Simulation summary

compound; case; functional; remark; electronic adsorption energy ΔE_ads, exothermic negative [eV]
SiH(NMe2)3 adsorbed on fluorinated β-Ga2O3(010), with 2.9 terminal F and 8.7 bridging F per nm²; not dissociated, surface concentration 0.73E14 cm-2; HSE06-D3//r²SCAN+rVV10; "not checked against measurements; the surface is metastable, as it has a lower form"; -2.75